Simulation summary

* CoNi2Cu2 (I4/mmm): PET-OMat-S (machine-learned potential) elastic constant C44 106.1 GPa, Poisson's ratio (Hill average) 0.326, longitudinal speed of sound in a polycrystal 5.474 km/s, transverse speed of sound in a polycrystal 2.782 km/s, elastic Debye temperature 415.0 K
* YBaCuFeO5 (P4mm), N substituting for O (5-fold site), 5% N: PBEsol lattice constant a 3.857 Å, lattice constant c 7.470 Å, mean distance from the doped site to its nearest neighbour 1.716 Å, change in volume per atom -0.652 %
* ordered Sn1.5Ge1.5N4 (R3): LDA calculated widest gap near the Fermi level 0.823 eV, calculated gap between filled and empty levels 0.823 eV
* Rb4MoS4 (P-43m): PBEsol largest spin moment on one atom 1.324 μB
* IrCu2Al3 (Cmmm), (100) surface, 6.3 Å film: PBE density of states within about 0.2 eV of the Fermi level 0.317 states/eV per atom
* (100) TiVGe2Si2 surface (C2), 4.2 Å thick film: r2SCAN density of states within about 0.2 eV of the Fermi level 0.496 states/eV per atom
* ordered PtSSe0.5Te0.5 (P3m1), 2D sheet, 1 monolayer: PBE (remark: doubtful) electron affinity 5.45 eV
* FeS (iron(II) sulfide) (P4/nmm), 2D sheet, 3-layer slab: rev-vdW-DF2 (remark: doubtful) mean distance to the nearest neighbour 2.165 Å, height between the outermost atoms 12.49 Å, mean spacing of the layers 5.013 Å
* HfZr2N3 (Pmmn), Na replacing Hf (Na_Hf), on 1 of 4 sublattice sites: PBE density of states within about 0.4 eV of the Fermi level 0.269 states/eV per atom
* In2AsSb (Pmn21), (100) surface, 4.5 Å film: PBE+D3(BJ) ionization potential 4.90 eV
* (100) ordered Ta0.5Nb0.5As0.5P0.5 surface (Imm2), 5.0 Å thick film: PET-OMat-S (machine-learned potential) surface energy 2.32 J/m²
* TiTaO4 (Cmmm), Sb replacing Ta (Sb_Ta), -1% (100) epitaxial strain ({110} in tetragonal indexing), dopant fraction 1/4: PBEsol (remark: doubtful) substitution energy 4.28 eV